Calculated properties

- AlCl3 adsorbed on Al-terminated θ-CuAl2(001) precovered with 2.2 acac per nm², 1.83 nm² cell, acac: acetylacetonate: rev-vdW-DF2 (remark: this method missed its lab check on clean surfaces; the surface itself rearranges; the layer rearranges into a lower form than its reference; the clean surface's cell may differ in width) adsorption energy difference from the bare surface (positive if weaker) 0.01 eV
- clausthalite (PbSe), tantalum incorporated on the lead sublattice: HSE06 + a hydrogenic model with r²SCAN's band mass (remark: spin-orbit coupling matters here, and is left out; less sure for a partly filled d or f shell; this method missed its lab check) triple donor level (3+/2+) above E_v 0.72 eV, triple donor level (3+/2+) below E_c 0.00 eV, double donor level (2+/+) above E_v 0.72 eV, double donor level (2+/+) below E_c 0.00 eV, donor level (+/0) above E_v 0.72 eV, donor level (+/0) below E_c 0.00 eV
- amorphous indium zinc oxide with an atomic In:Zn ratio of 1:3, Zn atom (bonded to 4 O at 1.98 to 2.04 Å), quenched, defect-free, sample ID 6: r²SCAN (remark: such values missed their lab check; a learned potential made the glass) ⁶⁷Zn C_Q 17.5 MHz, EFG asymmetry parameter η 0.49
- the gas-phase protolysis MoO2(acac)2 + H2O2 → MoO2(acac)(OOH) + Hacac, Hacac: acetylacetone (enol), acac: acetylacetonate: transition-state theory with Eckart tunneling on PW6B95-D3(BJ)//ωB97X-D3(BJ) (remark: the same calculation in ωB97M-V missed its lab check on rates) log10 of the high-pressure-limit rate constant (cm³ molecule⁻¹ s⁻¹) at 100 °C -15.6, log10 of the high-pressure-limit rate constant (cm³ molecule⁻¹ s⁻¹) at 200 °C -15.4, log10 of the high-pressure-limit rate constant (cm³ molecule⁻¹ s⁻¹) at 300 °C -15.3, log10 of the high-pressure-limit rate constant (cm³ molecule⁻¹ s⁻¹) at 400 °C -15.1
- diamond (C), molybdenum on a lattice site, charge +1, spin 1/2, about C2v symmetry, nucleus: C with 4 C at 1.54 to 1.56 Å, 2.94 Å from the atom with the most spin, mean of 4 alike: r²SCAN on HSE06 geometries net unpaired spin inside the atomic Voronoi polyhedron 0.002 electrons
- alpha-Ge, complex of aluminum on a lattice site and aluminum on a lattice site, μ_tot(q = -1) = 1 μB, μ_tot(q = -2) = 0 μB: HSE (remark: the pair isn't bound at some charges) mass-weighted lattice relaxation ΔQ between the -1 and -2 charge states 1.89 amu^½ Å, maximum ionic displacement between the -1 and -2 charge states 0.08 Å
- amorphous gallium zinc oxide with an atomic Ga:Zn ratio of 1:5, O atom (bonded to 4 Zn; 3.87 Å from the defect) at interstitial H (charge +1; as a hydroxyl; nearest metals Zn at 2.4 Å, Ga at 2.5 Å, Zn at 2.6 Å, Ga at 2.6 Å and Zn at 2.8 Å): r²SCAN (remark: such values missed their lab check; a learned potential made the glass) ¹⁷O quadrupole coupling C_Q (eQV_zz/h) 4.26 MHz, EFG asymmetry parameter η 0.24
- α-cristobalite SiO2(101) with 4.9 single silanols per nm², reaction O-SiH2(SiH3)* + O3 → O-SiH(SiH3)(OOOH)* (oxidant's insertion; following O-H* + Si3H8 → O-SiH2(SiH3)* + SiH4; the grafted Si is bonded to one O of the surface), 1.63 nm² cell: HSE06-D3(BJ)//r²SCAN+rVV10 (remark: not checked against measurements) adsorption energy before reaction (negative if bound) -0.28 eV, reaction energy ΔE, separated reactants → product -3.68 eV, product energy referenced to the separated reactants, at the energetically preferred site found -3.93 eV
- hexagonal SiC [No. 186], substitutional W on the Si site at a pure-edge threading dislocation (b = a), 4H crystal, dislocation running along [0001], b = 1/3⟨11-20⟩, plane of glide (1-100), energetically preferred core of those found, line coverage of one defect per 10.1 Å: r²SCAN shortest interatomic distance from W in the bulk crystal (charge state +1) 1.98 Å, Löwdin partial charge of W in the bulk for the +1 charge state 1.18 e, Hirshfeld-projected atomic moment of tungsten in the bulk for defect charge +1 0.67 μB
- amorphous In-Ga oxide (In:Ga = 1:2), O atom (bonded to 2 In and 1 Ga; 3.98 Å from the defect) at an O vacancy holding one H (charge +1; as H on metal; the missing O was bonded to 2 In and 2 Ga; nearest metals Ga at 1.9 Å, In at 2.1 Å, In at 2.3 Å, Ga at 2.5 Å and Ga at 3.7 Å): HSE06 on r²SCAN geometries (remark: such values missed their lab check; a learned potential made the glass; the structure isn't a minimum in HSE06) ¹⁷O quadrupole coupling C_Q (eQV_zz/h) 5.92 MHz
- orthorhombic YF3 [No. 62], hydrogen incorporated on the fluorine sublattice, Wyckoff site 8d, coordinated by 3 Y and 8 F at an average distance of 2.55 Å: r²SCAN closest hydrogen–fluorine distance, charge state +2 1.12 Å, distance of the H atom from the lattice site, charge +2 1.75 Å, closest hydrogen–yttrium distance, charge state -1 2.21 Å, distance of the H atom from the lattice site, charge -1 0.11 Å, closest hydrogen–yttrium distance, charge state -2 2.13 Å, distance of the H atom from the lattice site, charge -2 0.88 Å
- MoF6 on tetragonal MoSi2(112), Si-terminated, precovered with N(CH3)2 (3.2 nm⁻²), surface cell area 1.24 nm²: rev-vdW-DF2 (remark: this method missed its lab check on clean surfaces) adsorption energy E_ads (negative = bound) -2.51 eV
- clean Ni(111), ordered monolayer of the phosphonic acid C8H19O3P (R-PO(OH)2 → RPO3* + H2, R = octyl), packing density 3.21 molecules/nm², 1 per supercell: optB88-vdW on rev-vdW-DF2 geometries (remark: not checked against measurements; uncertain by about 0.2 μB) FM slab spin moment difference, coated minus uncoated 0.4 μB per molecule
- added sulfur atom in amorphous WSi2, in one cell, at the highest saddle of the easiest endless path, with nearby atoms Si 2.17, W 2.36, W 2.37, Si 2.45, W 2.78 Å away, without zero-point energy: r²SCAN (remark: not checked against measurements; for H in metallic glasses such barriers are mostly above the measured ones; a learned potential made the glass) E_a per atom for permeation from triplet S2(g) 2.78 eV
- clean Mo(110), band of the antisymmetric C-H stretch of CH3 bonded to O (2 modes per cell) at the reacting site before the step OMe* + H* → MeOH (earlier: MeOH dissociates at a bond to H), cell area 1.1 nm²: GGA-PBEsol (remark: such values missed their lab check in r2SCAN+rVV10) intensity-weighted mean harmonic frequency 3027 cm⁻¹
- the aqueous cleavage of the Si-O bond of Si(OH)3-OH by water, 1 further explicit water, in pure water, an alternative to the lowest path found, associative path: ωB97M-V/C-PCM//B3LYP-D4 (remark: this method missed its lab check) Gibbs energy of activation at 25 °C taken as the largest increase from the reactants or any preceding minimum 108.7 kJ/mol
- gaseous Nb(SiMe3)F4, name: tetrafluoro(trimethylsilyl)niobium: G0W0@ωB97X-D3(BJ)//ωB97X-D3(BJ) (remark: not checked against measurements) binding energy of occupied level 13, counted from the highest, with levels of like energy grouped 15.9 eV, binding energy of occupied level 14, counted from the highest, with levels of like energy grouped 16.2 eV, binding energy of occupied level 15, counted from the highest, with levels of like energy grouped 16.3 eV, binding energy of occupied level 16, counted from the highest, with levels of like energy grouped 16.3 eV, binding energy of occupied level 17, counted from the highest, with levels of like energy grouped 16.6 eV, binding energy of occupied level 18, counted from the highest, with levels of like energy grouped 17.2 eV
- monoclinic HfO2 [No. 14], complex of sulfur incorporated on the oxygen sublattice and tin incorporated on the hafnium sublattice, charge -1, spin 1/2, on the O site with 3 Hf at a mean 2.08 Å, about C1 symmetry, nucleus: Hf with 7 O at 2.06 to 2.20 Å, 3.88 Å from the atom with the most spin: HSE (remark: this charge is never the stable one) net unpaired spin inside the atomic Voronoi polyhedron 0.009 electrons, N_p↑ − N_p↓ in the atom's PAW sphere 0.001 electrons, N_d↑ − N_d↓ in the atom's PAW sphere 0.008 electrons
- O2 interstitial in amorphous Ga-Zn oxide with a cation ratio of Ga:Zn = 1:2, void-adjacent site average, E_F = E_CBM, vs. O2(g): HSE06 (relaxed in HSE06) (remark: a learned potential made the glass; not checked against measurements, and a related check on crystals missed; without dispersion) E_f (q = 0) 0.50 eV, E_f (q = -1) -0.25 eV, E_f (q = -2) -0.93 eV
- amorphous In-Ga-Zn oxide (In:Ga:Zn = 1:1:4), Zn atom (neighbours O at 1.93, 1.94 and 2.05 Å; H at 1.86 Å; nearest metal Zn at 2.91 Å; 1.86 Å from the defect) at an O vacancy holding one H (charge +1; as H on metal; the missing O was bonded to 2 In and 2 Zn; nearest metals In at 1.9 Å, Zn at 2.0 Å, Zn at 2.2 Å, In at 3.0 Å and Ga at 3.0 Å): r²SCAN (remark: not checked against measurements; a learned potential made the glass; without the cell's charged background, about 0.2 eV higher per unit of positive charge; with the core hole its sign may differ) Zn 1s binding energy shift in the initial-state approximation, relative to the Zn mean in the pristine film 1.00 eV, initial-state Zn 1s core-level binding energy shift relative to the same atom in the defect-free structure 1.04 eV
- TiF4* → TiF3* + F* over Al-terminated Al3Ti(110) in the presence of 5.7 C2H5 per nm², surface cell area 1.4 nm²: rev-vdW-DF2 (remark: this method missed its lab check on clean surfaces' barriers; the barrier may be too high, as the path starts above the reactants' lowest state; the saddle has no imaginary mode on a rigid slab; the layer rearranges into a higher form than its reference, and a lower one may exist; any barrier to entering the layer is left out) transition-state energy referenced to the vapour-phase reactant 0.05 eV
- α-Al2O3 [No. 167], complex of calcium incorporated on the aluminum sublattice and interstitial copper, charge +2, spin 1, about C1 symmetry, nucleus: O with 1 Cu at 1.92 Å and 4 Al at 1.93 to 2.13 Å, 1.92 Å from the atom with the most spin: HSE N_p↑ − N_p↓ in the atom's PAW sphere 0.135 electrons
- clean Si(001)-2×1, band of the symmetric Sn-H stretch of SnH2 bonded to Ge (one mode per cell) at the reacting site after the step SnH4(g) → SnH3* + H* (at neighbouring atoms of two dimers in one row (bare Si and bare Ge)), 2.4 nm² cell: GGA-PBEsol (remark: the product may have lower forms) mean length of the bonds involved in the stretch 1.725 Å
- monatomic hydrogen adsorbed on the (111) facet of NiSi terminated by both Ni and Si after uptake of 6.9 chlorine adatoms per square nanometer, surface cell area 1.16 nm²: optB88-vdW//rev-vdW-DF2 (remark: the same calculation in rev-vdW-DF2 missed its lab check on clean surfaces; the layer rearranges into a higher form than its reference, and a lower one may exist) formation energy E_f with respect to gaseous H2 0.03 eV, adsorption energy difference from the bare surface (positive if weaker) 0.64 eV